Compound; Symmetry; Theory; Result
potassium scandium titanium oxide KScTi2O6; No. 121; SevenNet-0 (machine-learned potential); softest optical mode frequency at q = 0 (negative if unstable) -206.1 1/cm
ilmenite-type lithium metaarsenate; -; PBEsol; "softest optical mode frequency at q = 0 (negative if unstable) 199.9 1/cm; ε∞ (isotropic average) 3.617; directionally averaged long-wavelength refractive index 1.902; optical anisotropy Δn (ne − no) -0.227"